First-principles data

formula & symmetry & case & method & remark & result & expt. \\
\hline
MnAu2Al & P63/mmc & - & hybrid DFT (HSE06) & - & electronic density of states near the Fermi level (within about 0.4 eV) 0.201 states/eV per atom; spin polarization near the Fermi level 10.70 %; maximum local spin moment 4.571 Bohr magnetons & - \\
Cd$_4$Hg$_2$Se$_5$Te & P3m1, #156 & Ga substitutional on Hg (GaHg) (site 2 of 2), 1 in 6 & Hartree-Fock & - & calculated widest gap in the density of states around E$_F$ 2.387 eV; calculated E$_{LUMO}$ − E$_{HOMO}$ 0.000 eV & - \\
PtNiO$_2$ (platinum nickel oxide) & - & film with its surfaces parallel to the (11-20) planes, about 7 Å thick (on the ordered crystal's own axes), with Cr for the outermost Ni & DFT (PBEsol) & - & electronic density of states near the Fermi level (within about 0.2 eV) 0.412 states/eV per atom; spin polarization near the Fermi level 55.43 % & - \\
Cs2BiF6 & P-3m1 & - & hybrid DFT (HSE06) & - & calculated bandgap energy 0.0 eV & - \\
Sc$_5$Sb$_4$S & I4/mmm, #139 & (100) surface plane, 8.1 Å film & HSE03 & - & WF 3.9 eV & - \\
AgCu$_2$ intermetallic & Fd-3m, #227 & neutral Ag vacancy defect (VAg), 24-atom cell & SCAN & - & electronic density of states near the Fermi level (within about 0.4 eV) 0.293 states/eV per atom & - \\
Zn$_5$S$_3$Te$_2$ & Cm, #8 & - & HISS & - & calculated widest gap in the density of states around E$_F$ 1.483 eV; calculated E$_{LUMO}$ − E$_{HOMO}$ 1.483 eV & - \\
NaPbIrH6 & F-43m & (110) surface, 7.8 Å film & optB88-vdW & doubtful: it includes the strain energy of another functional's geometry & surface energy γ 0.4 J m⁻² & - \\
Ti3PtSi4 & Pm & neutral Si vacancy (site 3 of 4), 32-atom cell & vdW-DF & - & electronic density of states near the Fermi level (within about 0.4 eV) 0.618 states/eV per atom & - \\
Ta$_3$W$_2$Ru intermetallic & P4/mmm, #123 & (110) surface plane, 9.0 Å film & DFT (r2SCAN) & - & average nearest-neighbor distance 2.685 Å; vertical distance between the film's topmost and bottommost nuclei 6.759 Å; shortest nearest-neighbor distance 2.570 Å & - \\
NaAg$_2$Cl$_3$ (sodium silver chloride) & I4/mmm, #139 & I substitutional on Cl (ICl) (next to 5 Ag and 1 Na), 1 in 15 & DFT (PBEsol) & - & substitution energy 0.4 eV & - \\
HfPdNiAl intermetallic & P6$_3$mc, #186 & neutral Ni vacancy defect (VNi), 32-atom cell, from the pure elements & PET-OMat-S (machine-learned potential) & - & formation enthalpy 2.0 eV & - \\
Pt4Si & P4/nmm & - & OFR2 & - & electronic density of states near the Fermi level (within about 0.4 eV) 0.622 states/eV per atom & - \\
InGaBi2 & I-42d & (110) surface, 9.2 Å film & DFT (r2SCAN) & - & CBM depth below vacuum 3.9 eV & - \\
Hg$_2$ZnS$_3$ (mercury zinc sulfide) & Cmc2$_1$, #36 & (010) surface plane, 7.0 Å film & optB88-vdW & - & CBM depth below vacuum 4.8 eV & - \\
Ta$_2$O$_5$ (ditantalum pentoxide) & Pmmn, #59 & vanadium substitutional on Ta, 25% V & hybrid DFT (HSE06) & - & calculated widest gap in the density of states around E$_F$ 3.139 eV; calculated E$_{LUMO}$ − E$_{HOMO}$ 3.139 eV & undoped Ta2O5 (phase not stated): band gap 4.2 eV (300 K) \\